Computed values

α-quartz GeO2 in P3121, Co_{Ge} by DD-RSH-CAM (remark: less sure for a partly filled d or f shell; the host's gap may be too wide; this method missed its lab check) => transition level above valence band (0/-1) 3.49 eV, transition level below conduction band (0/-1) 4.88 eV, transition level above valence band (-1/-2) 6.90 eV, transition level below conduction band (-1/-2) 1.47 eV